DFT results

Crystal & Theory & Remark & Result & lab value \\
\hline
GaAs/In0.125Al0.5Ga0.375As0.8125Sb0.1875 on GaAs(001) & HSE06 + spin-orbit coupling & - & E_c(In0.125Al0.5Ga0.375As0.8125Sb0.1875) - E_c(GaAs) 0.263 eV; E_v(GaAs) - E_v(In0.125Al0.5Ga0.375As0.8125Sb0.1875) -0.0753 eV; calculated band gap of GaAs 1.30 eV; calculated band gap of In0.125Al0.5Ga0.375As0.8125Sb0.1875 1.49 eV & - \\
In0.9375Al0.0625As0.875Sb0.125/In0.25Al0.5Ga0.25As0.4375Sb0.5625 heterostructure grown on GaSb(001) & HSE06 + spin-orbit coupling & - & E_c(In0.25Al0.5Ga0.25As0.4375Sb0.5625) - E_c(In0.9375Al0.0625As0.875Sb0.125) 0.795 eV; E_v(In0.9375Al0.0625As0.875Sb0.125) - E_v(In0.25Al0.5Ga0.25As0.4375Sb0.5625) -0.100 eV; calculated band gap of In0.9375Al0.0625As0.875Sb0.125 0.250 eV; calculated band gap of In0.25Al0.5Ga0.25As0.4375Sb0.5625 0.945 eV & - \\
MgS1−xTex (x = 0.6875)/ZnxMg1−xTe (x = 0.3125) heterostructure grown on MgS0.3125Te0.6875(001) & HSE06 + spin-orbit coupling & - & E_c(Zn0.3125Mg0.6875Te) - E_c(MgS0.3125Te0.6875) 0.0608 eV; E_v(MgS0.3125Te0.6875) - E_v(Zn0.3125Mg0.6875Te) -0.275 eV; calculated band gap of MgS0.3125Te0.6875 2.74 eV; calculated band gap of Zn0.3125Mg0.6875Te 2.53 eV & - \\
β-(AlxGa1−x)2O3 (x = 0.125)/β-Al0.75In0.5Ga0.75O3 heterostructure grown on β-Ga2O3(010) & a dielectric-dependent hybrid + spin-orbit coupling & - & E_c(β-Al0.75In0.5Ga0.75O3) - E_c(β-Al0.25Ga1.75O3) -0.264 eV; calculated band gap of β-Al0.25Ga1.75O3 5.24 eV; calculated band gap of β-Al0.75In0.5Ga0.75O3 4.96 eV & - \\
InxAl1−xAs (x = 0.125)/AlAs heterostructure grown on GaAs(001) & HSE06 + spin-orbit coupling & - & E_c(AlAs) - E_c(In0.125Al0.875As) -0.0369 eV; E_v(In0.125Al0.875As) - E_v(AlAs) 0.139 eV; calculated band gap of In0.125Al0.875As 1.87 eV; calculated band gap of AlAs 1.97 eV & - \\
InAs1−xSbx (x = 0.1875)/In0.3125Al0.6875As0.5Sb0.5 heterostructure grown on GaSb(001) & HSE06 + spin-orbit coupling & - & E_c(In0.3125Al0.6875As0.5Sb0.5) - E_c(InAs0.8125Sb0.1875) 1.05 eV; E_v(InAs0.8125Sb0.1875) - E_v(In0.3125Al0.6875As0.5Sb0.5) 0.120 eV; calculated band gap of InAs0.8125Sb0.1875 0.111 eV; calculated band gap of In0.3125Al0.6875As0.5Sb0.5 1.28 eV & - \\
HgxMg1−xS (x = 0.0625)/Ge heterostructure grown on Ge(110) & HSE06 + spin-orbit coupling & this method failed a lab check: barrier for electrons & E_c(Ge) - E_c(Hg0.0625Mg0.9375S) -0.162 eV & - \\
AlP/GaP heterostructure grown on GaAs0.5P0.5(110) & HSE06 + spin-orbit coupling & - & E_c(GaP) - E_c(AlP) 0.543 eV; E_v(AlP) - E_v(GaP) -0.607 eV; calculated band gap of AlP 2.17 eV; calculated band gap of GaP 2.10 eV & the interface of AlP with GaP (zincblende): valence band offset = 0.55 eV (GaP's edge is the higher) \\
Zn0.375Cd0.625S0.6875Se0.3125/Hg0.4375Zn0.5625Se on InP(110) & HSE06 + spin-orbit coupling & - & E_c(Hg0.4375Zn0.5625Se) - E_c(Zn0.375Cd0.625S0.6875Se0.3125) -0.427 eV; E_v(Zn0.375Cd0.625S0.6875Se0.3125) - E_v(Hg0.4375Zn0.5625Se) -0.493 eV; calculated band gap of Zn0.375Cd0.625S0.6875Se0.3125 1.90 eV; calculated band gap of Hg0.4375Zn0.5625Se 0.981 eV & - \\
Si0.34375Ge0.53125Sn0.125/Si0.5625Ge0.4375 on Si0.5625Ge0.4375(001) & HSE06 + spin-orbit coupling & - & E_c(Si0.5625Ge0.4375) - E_c(Si0.34375Ge0.53125Sn0.125) -0.0597 eV; E_v(Si0.34375Ge0.53125Sn0.125) - E_v(Si0.5625Ge0.4375) 0.485 eV; calculated band gap of Si0.34375Ge0.53125Sn0.125 0.556 eV; calculated band gap of Si0.5625Ge0.4375 0.981 eV & - \\
InxGa1−xP (x = 0.875)/InxGa1−xP (x = 0.5625) heterostructure grown on In0.875Ga0.125P(001) & HSE06 + spin-orbit coupling & - & E_c(In0.5625Ga0.4375P) - E_c(In0.875Ga0.125P) 0.171 eV; E_v(In0.875Ga0.125P) - E_v(In0.5625Ga0.4375P) -0.120 eV; calculated band gap of In0.875Ga0.125P 1.45 eV; calculated band gap of In0.5625Ga0.4375P 1.50 eV & - \\
In0.3125Al0.6875As0.4375Sb0.5625/AlxGa1−xSb (x = 0.625) heterostructure grown on InAs(110) & HSE06 + spin-orbit coupling & - & E_c(Al0.625Ga0.375Sb) - E_c(In0.3125Al0.6875As0.4375Sb0.5625) 0.253 eV; E_v(In0.3125Al0.6875As0.4375Sb0.5625) - E_v(Al0.625Ga0.375Sb) -0.306 eV; calculated band gap of In0.3125Al0.6875As0.4375Sb0.5625 1.28 eV; calculated band gap of Al0.625Ga0.375Sb 1.23 eV & - \\
AlAs0.875P0.125/GaAs on GaAs(001) & HSE06 + spin-orbit coupling & - & E_c(GaAs) - E_c(AlAs0.875P0.125) -0.0305 eV; E_v(AlAs0.875P0.125) - E_v(GaAs) -0.639 eV; calculated band gap of AlAs0.875P0.125 1.97 eV; calculated band gap of GaAs 1.30 eV & - \\
ZnO/Mg0.125Cd0.0625Zn0.8125O heterostructure grown on ZnO(0001) & HSE06 + spin-orbit coupling & - & E_c(Mg0.125Cd0.0625Zn0.8125O) - E_c(ZnO) -0.000371 eV; calculated band gap of ZnO 2.47 eV; calculated band gap of Mg0.125Cd0.0625Zn0.8125O 2.53 eV & - \\
InxAl1−xAs (x = 0.6875)/InP heterostructure grown on InP(001) & HSE06 + spin-orbit coupling & - & E_c(InP) - E_c(In0.6875Al0.3125As) 0.0386 eV; E_v(In0.6875Al0.3125As) - E_v(InP) 0.342 eV; calculated band gap of In0.6875Al0.3125As 1.00 eV; calculated band gap of InP 1.38 eV & - \\
CdS1−xTex (x = 0.4375)/Hg0.5625Cd0.4375S0.75Te0.25 heterostructure grown on GaSb(001) & HSE06 + spin-orbit coupling & - & E_c(Hg0.5625Cd0.4375S0.75Te0.25) - E_c(CdS0.5625Te0.4375) -0.710 eV; E_v(CdS0.5625Te0.4375) - E_v(Hg0.5625Cd0.4375S0.75Te0.25) -0.0154 eV; calculated band gap of CdS0.5625Te0.4375 1.31 eV; calculated band gap of Hg0.5625Cd0.4375S0.75Te0.25 0.583 eV & - \\
GaAs1−xSbx (x = 0.625)/In0.375Al0.3125Ga0.3125As heterostructure grown on In0.375Al0.3125Ga0.3125As(001) & HSE06 + spin-orbit coupling & - & E_c(In0.375Al0.3125Ga0.3125As) - E_c(GaAs0.375Sb0.625) -0.216 eV; E_v(GaAs0.375Sb0.625) - E_v(In0.375Al0.3125Ga0.3125As) 0.785 eV; calculated band gap of GaAs0.375Sb0.625 0.684 eV; calculated band gap of In0.375Al0.3125Ga0.3125As 1.25 eV & - \\
InP/InxAl1−xP (x = 0.6875) heterostructure grown on InP(001) & HSE06 + spin-orbit coupling & - & E_c(In0.6875Al0.3125P) - E_c(InP) 0.416 eV; E_v(InP) - E_v(In0.6875Al0.3125P) 0.0344 eV; calculated band gap of InP 1.38 eV; calculated band gap of In0.6875Al0.3125P 1.83 eV & - \\
GaAs/Al0.875Ga0.125P0.6875Sb0.3125 heterostructure grown on GaAs(001) & HSE06 + spin-orbit coupling & - & E_c(Al0.875Ga0.125P0.6875Sb0.3125) - E_c(GaAs) 0.0317 eV; E_v(GaAs) - E_v(Al0.875Ga0.125P0.6875Sb0.3125) 0.124 eV; calculated band gap of GaAs 1.30 eV; calculated band gap of Al0.875Ga0.125P0.6875Sb0.3125 1.46 eV & - \\
Si/Ge on Ge(001) & HSE06 + spin-orbit coupling & - & E_c(Ge) - E_c(Si) 0.769 eV; E_v(Si) - E_v(Ge) -0.522 eV; calculated band gap of Si 0.469 eV; calculated band gap of Ge 0.716 eV & the interface of Si with Ge: conduction band offset = 0.23 eV (in size, 298 K, n-Ge on p-Si heterojunction, capacitance-voltage), valence band offset = 0.21 eV (in size, capacitance-voltage) \\
SrHfxTi1−xO3 (x = 0.75)/BaxPb1−xZrO3 (x = 0.5) heterostructure grown on Ba0.5Sr0.5Zr0.75Sn0.25O3(001) & a dielectric-dependent hybrid + spin-orbit coupling & this method failed a lab check: barrier for electrons & E_c(Ba0.5Pb0.5ZrO3) - E_c(SrHf0.75Ti0.25O3) 0.321 eV & - \\
AlAs1−xSbx (x = 0.6875)/Al0.5Ga0.5As0.3125Sb0.6875 heterostructure grown on GaSb(001) & HSE06 + spin-orbit coupling & - & E_c(Al0.5Ga0.5As0.3125Sb0.6875) - E_c(AlAs0.3125Sb0.6875) -0.110 eV; E_v(AlAs0.3125Sb0.6875) - E_v(Al0.5Ga0.5As0.3125Sb0.6875) -0.234 eV; calculated band gap of AlAs0.3125Sb0.6875 1.37 eV; calculated band gap of Al0.5Ga0.5As0.3125Sb0.6875 1.02 eV & - \\
AlP/InxAl1−xP (x = 0.25) heterostructure grown on In0.25Al0.75P(110) & HSE06 + spin-orbit coupling & - & E_c(In0.25Al0.75P) - E_c(AlP) 0.160 eV; E_v(AlP) - E_v(In0.25Al0.75P) -0.0917 eV; calculated band gap of AlP 2.14 eV; calculated band gap of In0.25Al0.75P 2.21 eV & - \\
InxGa1−xN (x = 0.3125)/GaN heterostructure grown on ZnO(10−10) & HSE06 + spin-orbit coupling & - & E_c(GaN) - E_c(In0.3125Ga0.6875N) 0.670 eV; calculated band gap of In0.3125Ga0.6875N 2.12 eV; calculated band gap of GaN 3.05 eV & - \\